First-principles data

When a neutral sodium monovacancy (VNa) in NaTaN₂ (R3̄m) (28-atom cell, μi = μi(pure element)) is calculated with SevenNet-0+D3(BJ) (machine-learned potential), the E_form is 2.7 eV.
When Pb₃Ti₂SnO₉ (P4mm) is calculated with LAK, the calculated largest Eg near the Fermi energy is 2.215 eV and the calculated HOMO-LUMO gap is 2.215 eV.
We ran r2SCAN+D3(BJ) on a CaSrO₄(100) slab (I422) (12.1 Å thick film) and found that its ionization energy is 4.0 eV.
When a NbW(100) slab (Cmmm) (6.5 Å thick film) is calculated with PBE, the specific surface energy is 3.4 J m⁻².
We ran vdW-DF-cx on a neutral C-on-Si antisite (site 2 of 2) in WSiC2 (P3m1) (32-atom cell) and found that its density of electronic states g(E) within roughly 0.4 eV on either side of the Fermi level is 0.353 states/eV per atom.
We ran LDA on CuAu-ordered InGaSb₂ and found that its ΔE_mix vs. F4̄3m InSb and F4̄3m GaSb is 14.01 meV per atom.
When an ultrathin sheet of Ge₃H (H → F in the outermost H layer) is calculated with LDA, the calculated smallest direct gap is 0.188 eV.
We ran AM05 on TaNbN₂ (Pc) (remark: doubtful) and found that its mh* (harmonic average over directions) is 0.167 m₀.
When MgCdHgZnTe₄ (I4̄) is calculated with LDA, the stiffness matrix element C12 is 40.21 GPa, the stiffness matrix element C13 is 39.94 GPa, the stiffness matrix element C33 is 61.36 GPa and the stiffness matrix element C44 is 22.39 GPa.
We ran PET-OMat-S (machine-learned potential) on a neutral Li interstitial in GaAlNAs (P3m1) (32-atom cell, from the pure elements) and found that its E_form is -0.2 eV.
We ran PBE on a fluorine-for-oxygen substitution (FO) in nitratine (sodium nitrate) (8.33% F substitution) and found that its M_tot per cell is 1 Bohr magnetons and its maximum site-projected spin moment is 0.189 Bohr magnetons.
When Fe substituting for Ge (site 2 of 2) in SnGe2N4 (Cc) (25% Fe) is calculated with r2SCAN, the M_tot per cell is 4 Bohr magnetons and the maximum site-projected spin moment is 3.569 Bohr magnetons.